At the harmonic transition-state theory on optB88-vdW//rev-vdW-DF2 level, the reaction H2* → 2 H* on Si-terminated Mo3Si(110) precovered with 17.7 H per nm² (1.35 nm² of surface per periodic cell) (remark: the same calculation in rev-vdW-DF2 missed its lab check on clean surfaces' barriers; an adsorbed state may be short-lived; the layer rearranges into a higher form than its reference, and a lower one may exist; the search may have missed a lower arrangement of the layer) shows a log10 of the forward rate constant in s⁻¹ at 200 °C of 7.1, a log10 of the forward rate constant in s⁻¹ at 300 °C of 8.2 and a log10 of the forward rate constant in s⁻¹ at 400 °C of 8.9.
At the rev-vdW-DF2 level, a bilayer of GaSe-type GaInS2 (S-In-Ga-S from the bottom) on HfSe2 sliding from AbC AbbA to AbC BccB stacking (stacking sequence read from the bottom up, capital letters denote anions, lattice-matched by strain) (remark: not checked against measurements; sensitive to the choice of valence shells) shows an interlayer binding energy (in AbC AbbA stacking) of 18.00 meV/Å², a per-cell sliding energy barrier out of AbC AbbA stacking of 23.38 meV per unit cell, a ΔE/A for sliding out of AbC AbbA stacking of 1.936 meV/Å^2, a sliding barrier per unit cell out of AbC BccB stacking of 7.35 meV per unit cell and a peak interlayer shear stress (out of AbC AbbA stacking) of 403 MPa.